Calculated properties

BEEF-vdW on rescaled rev-vdW-DF2 geometries gives interstitially dissolved P in the subsurface region of NiAl(110) terminated by Al and Ni (1.4 P/nm², most stable site at a depth of 2.15–4.3 Å) (remark: the same calculation in rev-vdW-DF2 missed its lab check on pure metals; a host atom moved far off its site; metastable, as a structure with a displaced host atom lies lower) an absorption energy (P taken from gaseous PH3 minus 3/2 H2, negative if exothermic) of 2.88 eV and an energy relative to P on the surface of 3.77 eV. LDA on r2SCAN+rVV10 geometries gives a free-standing (111) slab of monoclinic (P21/c) Hf0.5Zr0.5O2 with 6 cation layers (Hf and Zr in alternate planes, bare, doped with 2 N for O and 1 O vacancy per 49 Å² cell, dopants in the second cation layer) (remark: not checked against measurements; includes a lasting rearrangement of the host) a solution energy (taking up NH3 and giving off H2O) of 2.845 eV per N and a change on doping in the vacuum-level step (face near the dopants minus far face) of -0.64 eV. DD-r2SCAN predicts that the (B_{Ge}–V_{Ge}) defect complex in zinc-blende SiGe in F-43m (ordered alloy, total magnetic moment 1 μB for q = 0 and 0 μB for q = -1) (remark: the same atoms are lower as another defect; the spin is unsure; a lower electronic state was found; from an extrapolated curve; such values missed their lab check) has a relaxation energy (charge 0, from the geometry of charge -1) of 0.34 eV and a Huang Rhys factor (charge 0, from the geometry of charge -1) of 22. ωB97M-V/SMD//B3LYP-D4 predicts that the aqueous cleavage of the Si-O bond of SiF3-OSiH3 (a cluster model of SiO2) by acid hydrolysis with H3O⁺ (4 further explicit waters, etchant at 1 mol/L, associative path) (remark: this method missed its lab check; probably too high, as the hydronium must stay beside the bond) has a Gibbs energy barrier at 25 °C (largest rise from the reactants or any minimum reached first) of 55.8 kJ/mol, a log10 of the Eyring rate per bond in s⁻¹ (25 °C, 1 mol/L of etchant) of 3.0 and a log10 of the second-order Eyring rate constant per bond in L mol⁻¹ s⁻¹ (25 °C, dilute limit) of 3.0. LAK on r2SCAN geometries predicts that an O atom (bonded to 3 Ga and 1 Zn at 1.90 to 2.10 Å) in amorphous In-Ga-Zn oxide (In:Ga:Zn = 1:4:1) (defect-free, quenched sample 8) (remark: such values missed their lab check; a learned potential made the glass; the sign means little, as η is near 1) has a quadrupole coupling C_Q of ¹⁷O of -3.04 MHz. RPBE gives W in Pm-3n (A15-type structure, fully relaxed shear deformation in the (011)[100] system) a true shear stress (at 1.4% shear strain) of 1.37 GPa, a true shear stress (at 3.5% shear strain) of 3.43 GPa, a true shear stress (at 7% shear strain) of 6.82 GPa, a true shear stress (at 10.5% shear strain) of 10.1 GPa, a true shear stress (at 14% shear strain) of 13.2 GPa and a true shear stress (at 17.5% shear strain) of 16.0 GPa. r2SCAN on r2SCAN+rVV10 geometries gives a C atom (in CH3; bonded to 3 H, and to Ti of the surface) of the adsorbed product of the step AlMe2Cl → AlMeCl* + Me* on bare TiN(100) (coverage 0.86 per nm²) (remark: the program warned about the relaxation's electronic state; the product may have lower forms) a Bader charge of C (ground state) of -0.32 e, a Bader charge of C (with the core hole, counting its charge) of -1.21 e and an adsorbate's gain of Bader electrons with the core hole (which overstates the charge transfer) of 0.58. HISS + transition-state theory with a kT/h prefactor gives a near-interface Si-O bond in HfO2/SiO2 on Si0.75Ge0.25(001) strained to the Si lattice (1.7 Å into the amorphous SiO2 from interface 1, the upper (001) face of Si0.75Ge0.25 against SiO2, total charge 0, reaction: among the atoms of Si-O + H2O, a step that breaks Hf-O and O-H and forms O-H and Si-O) (remark: one path at one site in one model; a more direct path may be much lower; an end point may not be fully relaxed; not checked against measurements) a log10 of the zero-point-corrected forward rate per second (at 125 °C) of -26.4, a log10 of the zero-point-corrected forward rate per second (at 400 °C) of -10.1, a log10 of the zero-point-corrected reverse rate per second (at 125 °C) of 5.3 and a log10 of the zero-point-corrected reverse rate per second (at 400 °C) of 8.7. DFT-PBEsol gives randomly distributed substitutional Cr on Ti sites in TiSi2 in Fddd (36% of Ti sites or 11.9 defects per 100 total sites, initial magnetic moments parallel) a shortest distance from Cr to the nearest Cr of 3.06 Å, a shortest distance from Cr to the nearest Ti of 3.06 Å, a shortest distance from Cr to the nearest Si of 2.42 Å, a shortest distance from Ti to the nearest Ti of 3.02 Å, a shortest distance from Ti to the nearest Si of 2.46 Å and a shortest distance from Si to the nearest Si of 2.44 Å. ωB97M-V/SMD//B3LYP-D4 gives the intermediate in the aqueous cleavage of the Si-O bond of Si(CH3)2-O in the ring Si(CH3)2O(SiH2O) (a cluster model of a low-k organosilicate) by HF (3 further explicit waters, etchant at 1 mol/L, associative path; at this point: adduct) (remark: a structure keeps a stray imaginary mode) a Si-O Wiberg bond order (bond to the leaving group) of 0.61, an intrinsic atomic orbital charge on the central Si of 1.69 e, an intrinsic atomic orbital charge on the leaving O of -0.98 e and a Si-F Wiberg bond order (new bond) of 0.45. r2SCAN with semicore states predicts that an O atom (bonded to 1 In and 2 Ga at 1.83 to 2.15 Å) in amorphous indium gallium oxide with an atomic In:Ga ratio of 1:5 (no defects, quench #6) (remark: such values missed their lab check; a learned potential made the glass) has a quadrupole coupling C_Q of ¹⁷O of 5.27 MHz. optB88-vdW//rev-vdW-DF2 predicts that the reaction Al(C2H5)3* → Al(C2H5)2* + C2H5* on Al-terminated γ-TiAl(110) precovered with 6.6 I per nm² (in-plane cell area 1.37 nm²) (remark: the same calculation in rev-vdW-DF2 missed its lab check on clean surfaces' barriers; the surface itself rearranges; may include a further rebuilding of the surface; only an estimate, as no saddle converged; it binds differently on the clean surface) has an energy of the transition state less that on the clean surface, both relative to the gas of 1.66 eV. r2SCAN+rVV10 predicts that hexafluorobutadiene adsorbed on hydroxylated monoclinic HfO2(001), with 7.6 bridging OH per nm² (coverage 0.95 per nm², intact) (remark: at best metastable, as a reacted form is lower in r2SCAN+rVV10) has a net Bader charge on the adsorbate of -0.15 e and a vacuum level shift on adsorption of 0.55 eV. optB88-vdW//rev-vdW-DF2 gives Si2Cl6* → SiCl2SiCl3* + Cl*, Ni/Si-terminated NiSi(111), 0.6 iPr-dad nm⁻² precoverage (1.54 nm² cell, iPr-dad: 1,4-diisopropyl-1,4-diazabutadiene) (remark: the same calculation in rev-vdW-DF2 missed its lab check on clean surfaces' barriers; the clean surface's cell may differ in width) an energy of the transition state less that on the clean surface, both relative to the gas of -0.04 eV. ωB97X-D3(BJ) predicts that the gas-phase oxidative addition CoCp(CO) + HBr → CoHCpBr(CO) (remark: a species has a lower, rearranged form) has a reaction entropy at 298 K and 1 bar of -162.1 J/(mol K) and a zero-point contribution to the reaction enthalpy of 13.8 kJ/mol. optB88-vdW//rev-vdW-DF2 predicts that the reaction Ru(C2H5)Cp(CO)2* → Ru(CH3CH)Cp(CO)2* + H* on Ru(10-15) precovered with 8.9 CO per nm² (1.69 nm² cell) (remark: the same calculation in rev-vdW-DF2 missed its lab check on clean surfaces' barriers) has an activation barrier from the adsorbed reactant of 0.17 eV. DFT-r2SCAN predicts that H_{i} in WSi2 in I4/mmm (p(H2) = 1 bar, compound formation neglected) (remark: not checked against measurements) has a log10 of the solubility in H atoms per host atom (100 °C) of -23.6, a log10 of the solubility in H atoms per host atom (400 °C) of -14.6 and a log10 of the solubility in H atoms per host atom (800 °C) of -10.4. HSE06 on r2SCAN geometries predicts that an O atom (bonded to 2 Ga and 1 Zn; 2.37 Å from the defect) at an O vacancy (charge +2; the missing O was bonded to 4 Zn; nearest metals Zn at 2.2 Å, Zn at 2.6 Å, Zn at 2.8 Å, Ga at 3.1 Å and Zn at 3.3 Å) in amorphous gallium zinc oxide with an atomic Ga:Zn ratio of 1:2 (remark: such values missed their lab check; a learned potential made the glass; includes a lasting rearrangement of the glass) has a quadrupole coupling C_Q of ¹⁷O of 4.56 MHz. r2SCAN+rVV10 gives the band of the bend of OH bonded to three Al (the higher in wavenumber of 2 such; 4 modes per cell) at the reacting site before the step O-H* + HfCl4 → O-HfCl3* + HCl on hydroxylated α-Al2O3(1-102) with terminal and bridging OH densities of 4.1 and 4.1 nm⁻² (in-plane cell area of 1.2 nm²) (remark: not checked against measurements) an infrared intensity (per cell, field normal to the surface) of 3.4 km/mol. HISS predicts that extra Zn atom at an interstitial site near the amorphous Al2O3/amorphous InGaZn4O7 interface (6.9 Å into the amorphous InGaZn4O7 from interface 2, bonded to 4 O at charge +2) (remark: one site in one model; shallow levels aren't counted; includes a wider rearrangement of the stack; the defect moves or rebonds away from this site) has a stable charge across the gap of amorphous InGaZn4O7 of 2 e. DD-PBE0 on HSE06 geometries gives the (S_{N}–Ti_{Al}) defect complex in w-AlN (charge 0, spin 1, about C3v symmetry, nucleus: Al with 4 N at 1.86 to 1.94 Å, 2.72 Å from the atom with the most spin, mean of 3 alike) a quadrupole coupling eQVzz/h of ²⁷Al of 2.76 MHz and a net spin on the atom (in its Voronoi cell) of 0.029 electrons. RPBE on r2SCAN geometries predicts that vacancy-assisted beryllium migration in Ta in Im-3m (replacing tantalum, with a tantalum-site vacancy as its partner) (remark: not checked against measurements) has a migration barrier (in all three dimensions) of 0.87 eV, a top of the highest hop in which the guest moves (above the lowest guest-vacancy pair) of 0.81 eV and a solute-vacancy binding energy (positive if they attract) of 0.47 eV. HSE06 on r2SCAN+rVV10 geometries predicts that Hf0.75Zr0.25O2:Si (3.12 cat%) in the monoclinic P21/c phase (fully relaxed, single Hf23Zr8SiO64 SQS) (remark: not checked against measurements) has a highest filled level relative to the polar Pca21 phase's (aligned at the anions) of 0.07 eV and a lowest empty level relative to the polar Pca21 phase's (aligned at the anions) of -0.20 eV. DFT-r2SCAN gives a free-standing 0.97 nm diameter [0001] nanowire of Pt2Al3 in P-3m1 (24 atoms per repeat, as Al14Pt10) a density of states at the Fermi level of 0.328 states/(eV atom). DFT-r2SCAN predicts that vacancy-assisted tin migration in Ti2CN in I41/amd (ordered-alloy cell, substitutional defect at Ti as a complex with a Ti monovacancy) has a Bader charge of Sn (in the lowest state) of 1.97 e, a magnetic moment of Sn (in the lowest state) of 0 μB, a relaxation volume (in the lowest state) of 4.5 Å³, a shortest Sn-C distance (in the lowest state) of 2.13 Å and a shortest Sn-N distance (in the lowest state) of 2.21 Å. PBE0-D4//rev-vdW-DF2 predicts that the sublimation Ti2(C7H12N3)4(NtBu)2(s) → Ti2(C7H12N3)4(NtBu)2(g) (C7H12N3 has SMILES C1CN=C2[N-]CCCN2C1) (molecular crystal, space group 61 (Pbca), unit cell of 4 formula units) (remark: the same calculation in rev-vdW-DF2 missed its lab check on differences between like compounds) has a static sublimation energy (no vibrations) of 184.6 kJ/mol, a sublimation enthalpy at 298 K (estimated as the static energy minus 2RT) of 179.6 kJ/mol and a D4 dispersion part of the static sublimation energy of 213.6 kJ/mol. DFT-PBEsol gives the band of the bend of OH bonded to two Zn (the lower in wavenumber of 2 such; one mode per cell) at the reacting site before the step O-H* + O-ZnEt* → (O)2Zn* + C2H6 (earlier: ZnEt2 binds at O-H and loses Et as C2H6) on amorphous InGaZnO4 with 6.9 OH per nm² (1.2 nm² cell) (remark: not checked against measurements; one small patch, and a learned potential made the glass; less sure, as it couples to atoms that were held) an infrared intensity (per cell, field normal to the surface) of 0.4 km/mol. HSE06 ΔSCF on r2SCAN+rVV10 geometries gives a Sb atom (in C2H7NSSb; bonded to N and S, and to O of the surface) of the adsorbed product of the step O-Sb(NMe2)2* + H2S → O-Sb(NMe2)(SH)* + HNMe2 (earlier: Sb(NMe2)3 binds at O-H and loses NMe2 as HNMe2) on α-cristobalite SiO2(101) slab with single (Q3) silanols at a coverage of 4.9 nm⁻² (at a coverage of 0.61/nm²) (remark: not checked against measurements; the product may have lower forms; less sure, as electrons probably drifted into a level that the hole pulls down) a core-level Sb 3d5/2 binding-energy shift (relative to Sb bonded to 3 N in gaseous Sb(NMe2)3) of 1.23 eV. PBEsol on rescaled r2SCAN geometries gives interstitial iodine (I_{i}) diffusion in RhAl in Pm-3m (remark: not checked against measurements; the small cell strains the interstitial, raising its energy; the small cell strains the saddle, raising its energy) a migration barrier for diffusion in three dimensions (without zero-point energy) of 0.73 eV and a migration barrier for diffusion in three dimensions (with zero-point energy from r2SCAN) of 0.72 eV. DFT-r2SCAN predicts that N substituting for Si at the Si core of a 90° Shockley partial in SiC in F-43m (Burgers vector 1/6⟨112⟩, line along ⟨110⟩, glide plane (111), core structure: glide set, with the double-period reconstruction, one defect per 12.3 Å of line) has a distance from N to its nearest atom (in the bulk, charge +1) of 1.68 Å and a Löwdin charge of N (in the bulk, charge +1) of 0.04 e. DFT-r2SCAN predicts that the (B_{Mg}–V_{O}) defect complex in MgO in Fm-3m (charge +1, Cs symmetry, local vibrational mode: the highest of 2, an asymmetric O-B-O stretch) has a share of the mode's kinetic energy (on the defect's B) of 0.67, a share of the mode's kinetic energy (on an O 1.43 Å from the defect's B, the higher in share of 2 such) of 0.14, a share of the mode's kinetic energy (on an O 1.43 Å from the defect's B, the lower in share of 2 such) of 0.13 and an angle of the motion from a ⟨110⟩ direction (for the defect's B) of 0 degrees. r2SCAN on HSE06 geometries predicts that the (As_{N}–Fe_{Ga}) defect complex in wurtzite GaN in P63mc (charge +2, spin 5/2, about Cs symmetry, nucleus: Ga with 4 N at 1.93 to 1.96 Å, 3.29 Å from the atom with the most spin, mean of 2 alike) (remark: a state with opposed spins is lower; not HSE06's ground state; not a gapped ground state in this method; the isotropic part lacks core polarization; in a test radical the isotropic part was over 25% off the all-electron value) has an isotropic ⁶⁹Ga hyperfine coupling a of 7.06 MHz and an axial ⁶⁹Ga hyperfine coupling b (A∥ = a + 2b) of 1.23 MHz.